Computed values

r2SCAN+rVV10 predicts that an N atom (bonded to 2 Si and Ge; one of 2 alike) of gaseous bis(bis(trimethylsilyl)amido)germanium (Ge(hmds)2) (isolated molecule) has a shortest bond length N-Si of 1.75 Å, a longest bond length N-Si of 1.76 Å and a bond length N-Ge of 1.88 Å. r2SCAN+rVV10 predicts that a surface N atom (bonded to 2 Si, and to Si of the adsorbate; 1.3 Å below the adsorbate-free surface's top heavy atom) beside the adsorbed product of the step N-H* + N-SiCl3* → (N)2SiCl2* + HCl (earlier: SiCl4 binds at N-H and loses Cl as HCl) on β-Si3N4(0001) with 6.0 NH2 and 6.0 NH per nm² (coverage 0.67 per nm²) (remark: the product may have lower forms) has a shortest bond length N-Si of 1.77 Å, a longest bond length N-Si of 1.79 Å and a bond length N-Si (to the adsorbate) of 1.71 Å. r2SCAN+rVV10 gives an N atom (in H6NSi3; bonded to 3 Si) of reacted trisilylamine (split into H6NSi3 (on Mo and O) and 3 × H (on Mo)) on p(2×1)-O/Mo(110) (0.5 ML, threefold hollow) (adsorbate coverage of 0.89 per nm²) (remark: other products may be lower) a shortest bond length N-Si of 1.72 Å, a longest bond length N-Si of 1.80 Å and a height above the adsorbate-free surface's top heavy atom of 2.1 Å. r2SCAN+rVV10 predicts that an N atom (bonded to 3 Si, and to Ti of the surface) of intact adsorbed trisilylamine on TiN(100) (clean surface) (adsorbate coverage of 0.86 per nm²) (remark: at best metastable, as a reacted form is lower) has a shortest bond length N-Si of 1.77 Å, a longest bond length N-Si of 1.83 Å, a bond length N-Ti (to the surface) of 2.41 Å and a height above the adsorbate-free surface's top heavy atom of 2.2 Å. r2SCAN+rVV10 predicts that a surface N atom (bonded to 3 Si; 2.8 Å below the surface's top heavy atom; one of 6 alike) of amorphous Si2N2O with 1.7 NH2, 3.4 OH and 3.4 NH per nm² (remark: one small patch, and a learned potential made the glass; the surface is metastable, as it has a lower form) has a shortest bond length N-Si of 1.69 Å and a longest bond length N-Si of 1.77 Å. r2SCAN+rVV10 gives an N atom (bonded to 3 Si, and to Si of the surface) of intact adsorbed trisilylamine on SiO2 (amorphous, dried, strained and exposed Si, free OH: 1.4/nm²) (adsorbate coverage of 0.69 per nm²) (remark: one small patch, and a learned potential made the glass; the surface is metastable, as it has a lower form; at best metastable, as a reacted form is lower) a shortest bond length N-Si of 1.82 Å, a longest bond length N-Si of 1.84 Å, a bond length N-Si (to the surface) of 1.90 Å and a height above the adsorbate-free surface's top heavy atom of 0.3 Å.